gas-phase dissociation Si(NEtMe)(OMe)2 → Si(OMe)2 + NEtMe / PBE0-D3(BJ)//ωB97X-D3(BJ) (remark: not checked against measurements) / bond dissociation energy (BDE) at 0 K 1.95 eV
rutile GeO2, W_Ge, most favourable atomic arrangement for each defect charge / DFT (r2SCAN) (remark: not checked against measurements) / lowest principal value of the defect elastic dipole, q = +2, Fermi energy at the valence-band maximum (expansion positive) 5.1 eV / intermediate principal value of the force dipole tensor (elastic dipole, positive for dilation of the crystal) in the +2 charge state, EF at the valence band top 12.4 eV / largest principal value of the elastic dipole tensor in charge state +2 with the Fermi level at the VBM (positive for lattice expansion) 15.7 eV
tetragonal (P42/nmc) Hf0.5Zr0.5O2 with V on 12.5% of the cation sites and compensating vacancies on 3.12% of the cation sites, stress-free, one quasi-random Zr14Hf13V4O64 cell / HSE06 on r2SCAN+rVV10 geometries (remark: the same calculation in r2SCAN+rVV10 missed its lab check; the tetragonal cell is distorted, and is tetragonal only on average) / energy difference from the polar Pca2_1 phase, E − E(Pca2_1) -32.0 meV per formula unit
atomic F adlayer on Co/Si-terminated CoSi2(110), slab area 1.21 × 10⁻¹⁴ cm² per cell / harmonic free energies on r2SCAN+rVV10//rev-vdW-DF2 (remark: not checked against measurements; rough, and ignores reactions; a lower bound, as no denser layer was counted) / equilibrium coverage at 200 °C and 10 Pa F2 17.3 per nm² / equilibrium coverage at 300 °C and 10 Pa F2 17.3 per nm² / equilibrium coverage at 400 °C and 10 Pa F2 17.3 per nm²
InF3 + HCOOH → In(HCOO)F2 + HF (gas-phase protonolysis) / transition-state theory with Eckart tunneling on PW6B95-D3(BJ)//ωB97X-D3(BJ) (remark: the same calculation in ωB97M-V missed its lab check on rates; in ωB97M-V at 300 °C it's limited by collisions, so only an upper bound; overstated, as the saddle lies below the reactants) / log10 of the high-pressure-limit rate constant (cm³ molecule⁻¹ s⁻¹) at 100 °C -9.4 / log10 of the high-pressure-limit rate constant (cm³ molecule⁻¹ s⁻¹) at 200 °C -9.4 / log10 of the high-pressure-limit rate constant (cm³ molecule⁻¹ s⁻¹) at 300 °C -9.3 / log10 of the high-pressure-limit rate constant (cm³ molecule⁻¹ s⁻¹) at 400 °C -9.3
Al in place of Hf at the 180° domain wall on (010) in polar orthorhombic (Pca21) HfO2, with the tetragonal pattern reversed and the polar layers in register, which is locally Pbca, at +1% biaxial strain across the polar axis, charge -1, defect at (0, 0, 0) of the non-polar parent's cell, one defect per 53 Å² of wall / r2SCAN+rVV10 (remark: not checked against measurements; uncorrected for its images' field, which can attract the wall) / trapping energy of the defect at the domain wall, positive if attractive 0.001 eV / absolute value of the defect energy difference between the two domains 0.000 eV
a free-standing (100) film of 6 cation layers cut from polar orthorhombic (Pca21) HfO2, polar axis c, at -1.5% biaxial strain, bare / HSE06 on r2SCAN+rVV10 geometries (remark: this method missed its lab check; the k-mesh can miss a band edge) / mean bulk-based ionization potential (IP) of the top and bottom surfaces 8.90 eV
Mo at the Σ5 (310)[001] symmetric tilt grain boundary of Rh (fcc), substitutional (Rh replaced), solute loading 1.09 atoms per nm² / LAK + Landauer transport (remark: the same calculation in r2SCAN missed its lab check on pure metals' clean boundaries; may not be converged) / increase in resistance-area product over the clean boundary 0.032 fΩ m² / specific resistance 0.535 fΩ m² / mean electron reflection probability 56.0 % / areal Landauer conductance 1.048 ×10¹⁵ S/m²
H/Si(100) adatom system (clean substrate, p(2×2) asymmetric-dimer model), adsorbate surface density 0.85 × 10¹⁸ m⁻² / r2SCAN+rVV10 / minimum H-Si distance between adsorbate H and surface Si 1.49 Å
AlClI3(ads) → AlClI2(ads) + I(ads) on Al-terminated γ-TiAl(110) / harmonic transition-state theory on optB88-vdW//rev-vdW-DF2 (remark: the same calculation in rev-vdW-DF2 missed its lab check on barriers; only an estimate, as no saddle converged) / log10 of the reverse rate constant in s⁻¹ at 300 °C, per site at unit coverages 6.1
bare Ru(0001), reaction RuO4 → RuO3* + O* at a full inhibitor layer of trimethylamine (bound by NMe3 → C3H8N* + ½ H2; 3.2 per nm²), less one molecule per cell,, 1.57 nm² cell / r2SCAN+rVV10 (remark: not checked against measurements; an unconfirmed saddle) / ETS − E(separated reactants) -5.36 eV / inhibitor-induced shift in transition-state energy (inhibited minus uninhibited surface, each at its best site) -0.10 eV
CO(ads) on O-precovered Ir(211) with an O areal density of 3.7 × 10^14 cm⁻², slab area 1.09 × 10⁻¹⁴ cm² per cell / RPBE//rev-vdW-DF2 (remark: the same calculation in rev-vdW-DF2 missed its lab check on clean surfaces) / E_ads (negative if bound) -1.60 eV / adsorption energy difference from the bare surface (positive if weaker) 0.54 eV
Si(001) surface with a 2×1 surface unit cell and H termination, reaction H* + H* → H2(g) (recombinative desorption) at neighbouring atoms of two dimers in one row (Si-H and Ge-H), slab model with a 2.36 nm² lateral cell / r2SCAN+rVV10 (remark: not checked against measurements) / energy change of reaction, final state = separated products 2.01 eV / ΔEr to the adsorbed product state, prior to desorption 1.97 eV / desorption energy of the gaseous product 0.05 eV
gas-phase abstraction Ru(C2H5)Cp(CO)2 + OH → Ru(CH3CH)Cp(CO)2 + H2O / ωB97X-D3(BJ) / Hirshfeld charge of Ru in the first product 0.33 e / O-H distance (new bond, second product) 0.96 Å / Mayer bond order of the second product's new oxygen–hydrogen bond 1.00 / Hirshfeld charge on O in the second product -0.33 e
amorphous indium gallium zinc oxide with an atomic ratio of In:Ga:Zn = 5:1:6, O atom (neighbours In at 2.07 Å (which has 5 O), In at 2.07 Å (5 O), In at 2.12 Å (5 O); 2.74 Å from the defect) at an O vacancy (charge +2; the missing O was bonded to 1 In, 1 Ga and 1 Zn; nearest metals Zn at 2.4 Å, Ga at 2.7 Å, In at 2.8 Å, Zn at 3.2 Å and Zn at 3.3 Å), 1 eV smearing, energy calibration from the experimental ZnO peak position / r2SCAN with half a core hole (remark: not checked against measurements; a learned potential made the glass) / O K-edge XAS peak cross-section (1st of 3 peaks) 1.22 Mb / O K-edge XAS peak cross-section (peak 2 of 3) 0.88 Mb / absolute height of the 3rd of 3 oxygen K-edge absorption peaks 0.57 Mb
amorphous indium gallium zinc oxide with an atomic ratio of In:Ga:Zn = 3:1:2, O atom (bonded to 1 In and 2 Zn; to 2 In and 2 Zn without the defect; 2.57 Å from the defect) at an O vacancy (charge 0; the missing O was bonded to 3 In and 1 Zn; nearest metals Zn at 1.5 Å, In at 2.0 Å, In at 2.4 Å, In at 2.7 Å and In at 3.4 Å) / DFT (r2SCAN) (remark: not checked against measurements; a learned potential made the glass; includes a lasting rearrangement of the glass; with the core hole its sign may differ) / O 1s binding energy shift without final-state effects, relative to the O average in the defect-free film -0.10 eV / initial-state O 1s core-level binding energy shift relative to the same atom in the defect-free structure -0.19 eV
an isolated pair of neutral Y and Pd atoms, lowest electronic state found / scalar-relativistic r2SCAN / energy spacing of the two most stable electronic configurations identified at an interatomic distance of 2.2 Å 0.43 eV
aqueous etch step in which HF2⁻ breaks the Si-O bond of the SiF3-OSi(CH3)3 cluster (a model for a silylated oxide or low-k layer), plus 3 explicit H2O, etchant conc. 1 M, proceeding associatively / ωB97M-V/SMD//B3LYP-D4 (remark: this method missed its lab check; no saddle was found, so a constrained structure stands in for it) / electronic energy of the Si–F bond-forming first transition state with respect to the separated reactants -31.0 kJ/mol
P21/c monoclinic phase of HfO2 with Gd dopants at 6.25% of cation sites and charge-neutralizing O vacancies at 1.56% of sites, on a (001) polar-phase template at +3% epitaxial strain, in its own energetically favored orientation, one Hf30Gd2O63 quasirandom configuration / r2SCAN+rVV10 / calculated density 9.799 g/cm^3 / effective polar-mode frequency 331 cm-1
the gas-phase dissociation MoO2Cl2(OMe2) → MoO2Cl(OMe2) + Cl / ωB97M-V//ωB97X-D3(BJ) (remark: not checked against measurements) / bond dissociation energy (BDE) at 0 K 3.38 eV
β-Si3N4, Ir_Si, total magnetization (μB): 0 for q = -3, 1 for q = -4 / HISS (remark: an unsure charge correction; this method missed its lab check) / (4−/3−) level relative to the valence band maximum 5.14 eV / (4−/3−) level's depth below the conduction band minimum 1.48 eV
amorphous indium gallium zinc oxide with an atomic ratio of In:Ga:Zn = 2:1:2, O atom (bonded to 1 In, 2 Ga and 1 Zn; 2.98 Å from the defect) at an O vacancy (charge +2; the missing O was bonded to 1 In, 1 Ga and 1 Zn; nearest metals Zn at 2.3 Å, Ga at 2.7 Å, In at 3.0 Å, In at 3.1 Å and Ga at 3.4 Å) / HSE06 on r2SCAN geometries (remark: such values missed their lab check; a learned potential made the glass) / oxygen-17 quadrupolar coupling C_Q -3.32 MHz
adatom of O on free-standing monolayer ZrNCl (β) / hybrid DFT (HSE06) (remark: the same atoms are lower as another defect; one charge is never the lowest in HSE06 (negative U); such values missed their lab check) / (−/0) level relative to the valence band maximum 2.83 eV / (−/0) level's depth below the conduction band minimum 0.06 eV / (0/-1) transition level referenced to vacuum -4.60 eV
amorphous In-Ga-Zn oxide (In:Ga:Zn = 1:1:4), O atom (bonded to 1 In and 3 Zn; 3.52 Å from the defect) at an O vacancy (charge +2; the missing O was bonded to 1 In and 3 Zn; nearest metals In at 2.0 Å, Zn at 2.4 Å, Zn at 2.4 Å, Zn at 2.5 Å and Zn at 3.1 Å) / LAK on r2SCAN geometries (remark: such values missed their lab check; a learned potential made the glass) / oxygen-17 quadrupolar coupling C_Q 1.36 MHz
the aqueous cleavage of the Si-B bond of SiH2(OH)-BH3⁻ (a cluster model of boron-doped silicon) by water, 3 further explicit waters, in pure water, direct path with no adduct / ωB97M-V/SMD//B3LYP-D4 (remark: this method missed its lab check) / ΔG‡ at 25 °C (maximum rise in G from the reactants or any prior minimum) 146.5 kJ/mol / log10 of the per-bond transition state theory rate in s⁻¹ at 25 °C in pure H2O -12.9
reaction NbH3Cp2(g) + 2 SiH3CH3(g) → NbSi2(s) + 2 CpH(g) + 5/2 H2(g) + 2 CH4(g) / RPBE//rev-vdW-DF2 (remark: this method missed its lab check, putting depositions too far uphill) / reaction energy without zero-point or thermal corrections -1.47 eV / reaction free energy at 200 °C with each gas at 1 bar -3.39 eV / reaction free energy at 300 °C with each gas at 1 bar -3.81 eV / reaction free energy at 400 °C with each gas at 1 bar -4.22 eV
low-cristobalite SiO2 (101) facet carrying trimethylsilyloxy groups at 2.4/nm² and OH at 2.4/nm², surface Si atom (bonded to O and 2 C, and to O of the adsorbate; 1.3 Å below the adsorbate-free surface's top heavy atom) beside reacted MeCHO (turned into C3H7O (with CH3 from the slab, on Si)), adsorbed at a surface density of 0.61 × 10¹⁴ per cm² / HSE06 ΔSCF on r2SCAN+rVV10 geometries (remark: its lab check passed, but had no case like this; one of several forms of this termination; other products may be lower) / Si 2p3/2 XPS peak position on a binding-energy scale zeroed at the adsorbate-free surface's vacuum level and calibrated with one measured line 106.56 eV / ΔBE(Si 2p3/2) vs. the substrate peak -1.31 eV
P_N at the 180° (21-30) domain wall in wurtzite AlN, IDB*-type boundary kinked every 2½ cells, advancing by displacement of its kinks, defect in the 0 charge state, 82 Å² of wall per defect / r2SCAN on r2SCAN+rVV10 geometries (remark: not checked against measurements) / absolute value of the defect energy difference between the two domains 0.000 eV
gas-phase dissociative electron attachment e⁻ + ZnEt(OtBu) → Zn(OtBu)⁻ + C2H5 / r2SCAN-D4//ωB97X-D3(BJ) (remark: not checked against measurements) / reaction threshold energy from thermochemistry at 0 K 1.12 eV
NiAl(110) (clean surface), F atom (bonded to Al of the surface; one of 2 alike) of reacted ClF3 (split into Cl (on Al and Ni) and 3 × F (on Al)), adsorbed at a surface density of 1.08 × 10¹⁴ per cm² / r2SCAN on r2SCAN+rVV10 geometries (remark: other products may be lower) / F Bader charge (ground state) -0.86 e / QTAIM charge of F in the presence of the core hole, including the hole's charge -0.07 e / gain in QTAIM electron population of the adsorbate due to the core hole (exaggerates the charge transfer) 0.27
clean W(110) surface, tetrakis(tert-butoxo)hafnium adsorbed on a full inhibitor layer of bis(dimethylamino)dimethylsilane (bound by SiMe2(NMe2)2 → SiC4H12N* + C2H6N*; 1.3 per nm²), 1.48 nm² of surface per supercell / rev-vdW-DF2//r2SCAN+rVV10 (remark: not checked against measurements) / molecular adsorption energy (negative if bound) -0.76 eV
InGaZnO4 (amorphous), In atom (neighbours O at 2.01, 2.11, 2.20, 2.22 and 2.30 Å; nearest metal Ga at 3.13 Å; 4.67 Å from the defect) at an O vacancy (charge +1; the missing O was bonded to 1 In, 1 Ga and 1 Zn; nearest metals Ga at 1.9 Å, Zn at 2.3 Å, In at 2.5 Å, Zn at 3.2 Å and In at 3.4 Å) / DFT (r2SCAN) (remark: a learned potential made the glass; it may ionize in a larger cell; this form is never the stable one in HSE06) / l = 0 component of the spin population in the atom's PAW augmentation sphere 0.006 electrons / p component of the local spin magnetization in the PAW sphere 0.003 electrons / l = 2 spin population in the atom's PAW augmentation sphere 0.001 electrons